splitting of adsorbed BH2N(C(CH3)(NCH3))(CH3) into surface-bound BH2 and N,N'-dimethylacetamidinate fragments on the (111) face of iridium, Me-amd: N,N'-dimethylacetamidinate by optB88-vdW//rev-vdW-DF2 (remark: the same calculation in rev-vdW-DF2 missed its lab check; a bond is so stretched that an adsorbate may be little more than its pieces; only an estimate, as no saddle converged; further bonds break past the saddle) → activation barrier relative to the adsorbed reactant 0.73 eV
ZrO2 in the polar orthorhombic Pca2_1 phase, (001)-oriented film, -1% biaxial strain by r2SCAN (remark: not checked against measurements) → average low-frequency dielectric constant at constant strain 24.8, static dielectric constant normal to the film at fixed strain 26.8, mean electronic dielectric constant 5.05, ε_11^S (static, a = long axis) 21.2, static relative permittivity ε_r along the b axis at constant strain 26.4, static relative permittivity ε_r along the polar c-axis at constant strain 26.8
reaction [Co(H2O)6]²⁺ + C2H3N4⁻ ⇌ [Co(C2H3N4)(H2O)5]⁺ + H2O in aqueous solution, ligand, in any protonation state: 3-amino-1,2,4-triazole by PBE0-D3(BJ)/SMD//B3LYP-D4 with no outer waters (remark: the same calculation in ωB97M-V/SMD missed its lab check; the method's mean absolute error on like measurements is 8.8 log units) → log10 of the association constant at 25 °C 11.3
amorphous HfO2 with 6.7 F per nm², ligand transfer F* + AlH(CH3)2 → H* + AlF(CH3)2, which hands H to a top Hf atom (originally bonded to 5 F and 1 O), 1.19 nm² cell by rev-vdW-DF2//r²SCAN+rVV10 (remark: r2SCAN+rVV10 missed its lab check on barriers; a higher saddle may lie on the way; a lower path may exist; one patch of a glass that a learned potential made; the barrier may be largely the molecule's release from another site; the surface is metastable, as it has a lower form) → activation energy from the adsorbed state 1.29 eV, transition-state energy relative to the separated reactants -0.43 eV, reverse barrier from the adsorbed products 0.72 eV, highest overall barrier between any state and a later state, with the desorption step counted 1.96 eV
polar orthorhombic (Pca21) Hf0.5Zr0.5O2 with Y on 6.25% of the cation sites and compensating vacancies on 1.56% of the O sites, stress-free, one quasi-random Hf15Zr15Y2O63 cell by r²SCAN+rVV10 → average effective coordination number of O 3.4, average bond distance of O to its bonded neighbors 2.140 Å
Si(001)-(2×1):H surface, apart from the reacting sites, reaction GeCl4(g) → GeCl3* + Cl* (dissociative adsorption) at the two atoms of one dimer (bare Ge and bare Ge), 2.36 nm² slab cell by r²SCAN+rVV10 (remark: this method missed its lab check on barriers) → activation energy from the adsorbed state 0.19 eV, transition-state energy relative to the separated reactants -0.25 eV, activation energy of the reverse reaction 2.32 eV, overall energy barrier (largest rise from any state to a later one) 0.19 eV
the aqueous cleavage of the Si-Ge bond of Si(GeH3)(OH)2-GeH3 (a cluster model of SiGe) by water (helped by HF), 3 further explicit waters, etchant at 1 mol/L, direct path with no adduct by PBE0-D3(BJ)/SMD//B3LYP-D4 (remark: this method missed its lab check; the change with temperature is unreliable; ωB97M-V's barriers for Ge and SiGe are far above those from measured etch rates) → log10 of the reaction rate per bond in 1/s from the Eyring equation at 80 °C with 1 M etchant -0.9
MoF3 adsorbed on the Si-terminated Mo5Si3(110) surface by optB88-vdW//rev-vdW-DF2 (remark: the same calculation in rev-vdW-DF2 missed its lab check) → adsorption energy (negative values indicate binding) -3.34 eV, formation energy, ΔE_form, using solid Mo, HF gas and H2 gas as references -2.17 eV
Si:ZrO2, tetragonal P42/nmc, 12.5% cation-site substitution, dopants ordered into adjacent cation planes in turn perpendicular to the polar-phase b axis, Zr28Si4O64 periodic cell, no epitaxial constraint, relaxed lattice by HSE06 (remark: not checked against measurements) → smallest pseudocubic lattice constant 4.989 Å, intermediate pseudo-cubic cell parameter 5.072 Å, largest of the three pseudocubic cell lengths 5.132 Å
PtSbS (P2_13, cubic), after r2SCAN structural relaxation by r2SCAN → Fermi velocity averaged over the Fermi surface 3.96 ×10⁵ m/s
a-Si4O5N2, one H2 molecule, diffusion bottleneck of a single cell, in an Si6N3O3 ring, centered 2.02 Å from the closest atom of the guest-free glass, closest contact d(H–O) = 2.31 Å by r²SCAN+rVV10 (remark: not checked against measurements; a learned potential made the glass) → permeation barrier (highest point on the lowest-barrier path through the glass, relative to the free gas) 0.45 eV, activation energy for diffusion, from the most stable site to the top of the easiest path through the glass 0.59 eV, ΔZPE (permeation barrier) 0.13 eV
gas-phase dissociative ionization e⁻ + Ir(thd)(CO) → Ir(thd) + CO⁺ + 2 e⁻, thd: 2,2,6,6-tetramethyl-3,5-heptanedionato by r²SCAN-D4//ωB97X-D3(BJ) (remark: not checked against measurements) → thermodynamic threshold energy at 0 K 17.28 eV
CaCuIn2 (Cmcm), r2SCAN structure, axes a < c < b by PBEsol + Boltzmann transport with a constant mean free path (remark: not checked against measurements) → transverse orbital magnetoresistance Δρ/ρ at Bλ = 100 T nm (averaged over three axes) 1.7 %, transverse orbital magnetoresistance Δρ/ρ at Bλ = 1000 T nm (averaged over three axes) 36 %, orbital magnetoresistance with field parallel to current (average of three axes, B times mean free path = 100 T nm) 0.64 %, orbital magnetoresistance with field parallel to current (average of three axes, B times mean free path = 1000 T nm) 12 %
clean (0001) facet of Ru, reaction [C4H7O]* + Ru(tmm)(CO)3 → [C4H7O]Ru(tmm)(CO)2* + CO (Ru(tmm)(CO)3 = tricarbonyl(trimethylenemethane)ruthenium) at a full inhibitor layer of butanal (bound by butanal → C4H7O* + ½ H2; 3.8 per nm²), less one molecule per cell,, lateral cell area: 1.57 nm² by optB88-vdW//r²SCAN+rVV10 (remark: not checked against measurements) → ΔE_rxn (separated reactants → adsorbed products) -1.11 eV
Cu_4 on clean GaN(10-10), unreacted with the surface by r²SCAN+rVV10 (remark: this method missed its lab check; the flat form isn't level) → energy of the heaped or upright form less the flat-lying form 0.64 eV
H–Si(100)(2×1) with one Si–H bond per dimer atom, C atom (in C3H7Cl2Si; bonded to 2 H and 2 C) of the adsorbed product of the step Si-H* + Si(nPr)Cl3 → Si-Si(nPr)Cl2* + HCl, coverage 0.85 × 10¹⁴ cm⁻² by r²SCAN ΔSCF on r²SCAN+rVV10 geometries (remark: its lab check passed, but had no case like this; the product may have lower forms) → E_B(C 1s) (adsorbate-free surface E_vac = 0, calibrated to one experimental line) 289.50 eV